Computed values

LDA (VWN) predicts that Be4CsSb3 (space group P4/mmm) has a density of states within about 0.2 eV of the Fermi level of 0.048 states/eV per atom.
r2SCAN gives PtAgRbF6 (space group P312) a volume of 19.1 Å³ per atom.
r2SCAN predicts that VNb3O8 (space group Pmmm) (-1.6% uniaxial strain along [100]) has a net moment of 0.25 μB per atom.
HSE06 gives Mg2KF5 (space group Immm) (on the lattice of KCd2F5) a calculated smallest direct gap of 7.435 eV.
r2SCAN predicts that ST12 silicon has an elastic Debye temperature of 649.2 K. Experiment gives Si (phase not stated) a Debye temperature of 645 K (listed as high-temperature value).
r2SCAN predicts that Al2TaTi3N2 (space group P-3m1) (P-3m1 order with 17% unlike pairs) has a density of 6.356 g/cm³, a mean distance to the nearest neighbour of 2.275 Å, a lattice constant a of 2.984 Å and a lattice constant c of 27.55 Å.
r2SCAN gives vanadium monoxide (VO) (space group R-3m) (started as R-3m) a density of states within about 0.4 eV of the Fermi level of 0.643 states/eV per atom.
PBEsol gives ordered In0.25Ga0.75P (space group P3m1) a volume of 21.3 Å³ per atom.